Computed values

Task: estimate the DFT (r2SCAN) result for LiBa₂NpO₆ (C2/m).
Answer: number of 5p electrons per barium atom in filled states 5.9, Ba 5p-band center vs. VBM (occupied states) -10.81 eV, number of 6d electrons per neptunium atom in filled states 1.9, Np 6d-band center vs. VBM (occupied states) -3.21 eV, number of 5f electrons per neptunium atom in filled states 3.5 and Np 5f-band center vs. VBM (occupied states) -2.10 eV

Task: estimate the r²SCAN+rVV10 result for C9H12O5 (P-1).
Answer: number of 2p electrons per carbon atom in filled states 2.6, C 2p-band center vs. VBM (occupied states) -4.46 eV, number of 1s electrons per hydrogen atom in filled states 0.7, H 1s-band center vs. VBM (occupied states) -4.78 eV, number of 2p electrons per oxygen atom in filled states 4.5 and O 2p-band center vs. VBM (occupied states) -3.44 eV

Task: estimate the DFT (r2SCAN) result for NdP3O9·3H2O (P-6).
Answer: number of 2p electrons per oxygen atom in filled states 5.0 and O 2p-band center vs. VBM (occupied states) -2.90 eV

Task: estimate the r²SCAN+rVV10 result for ordered Hf₀.₅Zr₀.₅Bi₂ (P2/m).
Answer: number of 6p electrons per bismuth atom in filled states 3.2 and mean energy of the filled bismuth 6p states measured from the Fermi level -2.78 eV

Q: What does DFT (r2SCAN) give for CdSbO₂Cl (P2₁/m)?
A: The number of 2p electrons per oxygen atom in filled states is 5.1, the O 2p-band center vs. VBM (occupied states) is -3.23 eV, the number of 3p electrons per chlorine atom in filled states is 5.7 and the Cl 3p-band center vs. VBM (occupied states) is -2.58 eV.

Task: estimate the DFT (r2SCAN) result for La₂CuGa (Pmmn).
Answer: number of 5d electrons per lanthanum atom in filled states 2.3, mean energy of the filled lanthanum 5d states measured from the Fermi level -1.89 eV, number of 4f electrons per lanthanum atom in filled states 0.2, mean energy of the filled lanthanum 4f states measured from the Fermi level -1.26 eV, number of 3d electrons per copper atom in filled states 9.7 and mean energy of the filled copper 3d states measured from the Fermi level -3.11 eV

Q: What does r²SCAN+rVV10 give for TlGdP₂Se₆ (P2₁)?
A: The number of 6s electrons per thallium atom in filled states is 2.0, the Tl 6s-band center vs. VBM (occupied states) is -4.04 eV, the number of 6p electrons per thallium atom in filled states is 1.0, the number of 5d electrons per gadolinium atom in filled states is 1.8, the number of 4f electrons per gadolinium atom in filled states is 7.1 and the Gd 4f-band center vs. VBM (occupied states) is -5.28 eV.

Q: What does r²SCAN+rVV10 give for C₁₁H₁₀BrF₃N₂O₃S (P1̄)?
A: The number of 2p electrons per nitrogen atom in filled states is 3.3, the N 2p-band center vs. VBM (occupied states) is -4.75 eV, the number of 3p electrons per sulfur atom in filled states is 1.4, the S 3p-band center vs. VBM (occupied states) is -5.67 eV, the number of 4p electrons per bromine atom in filled states is 4.8 and the Br 4p-band center vs. VBM (occupied states) is -1.59 eV.

Q: What does r²SCAN+rVV10 give for CaBiCuSe3 (P21/m)?
A: The number of 6s electrons per bismuth atom in filled states is 2.0, the Bi 6s-band center vs. VBM (occupied states) is -10.91 eV, the number of 6p electrons per bismuth atom in filled states is 2.2, the number of 3d electrons per copper atom in filled states is 9.8, the Cu 3d-band center vs. VBM (occupied states) is -2.06 eV and the number of 4p electrons per selenium atom in filled states is 4.9.

Task: estimate the DFT (r2SCAN) result for La₂Sc₃Ge₄ (P2₁/c).
Answer: number of 4s electrons per germanium atom in filled states 1.4, mean energy of the filled germanium 4s states measured from the Fermi level -8.25 eV, number of 4p electrons per germanium atom in filled states 3.1 and mean energy of the filled germanium 4p states measured from the Fermi level -2.14 eV

Q: What does r²SCAN+U give for Sr₂InPuO₆ (P2₁/c)?
A: The number of 5f electrons per plutonium atom in filled states is 4.6, the Pu 5f-band center vs. VBM (occupied states) is -1.61 eV, the number of 2p electrons per oxygen atom in filled states is 4.9 and the O 2p-band center vs. VBM (occupied states) is -2.14 eV.

Task: estimate the r²SCAN+rVV10 result for SrLa₂GaN (P4/mmm).
Answer: number of 4p electrons per gallium atom in filled states 2.6, mean energy of the filled gallium 4p states measured from the Fermi level -0.74 eV, number of 2p electrons per nitrogen atom in filled states 4.1 and mean energy of the filled nitrogen 2p states measured from the Fermi level -2.72 eV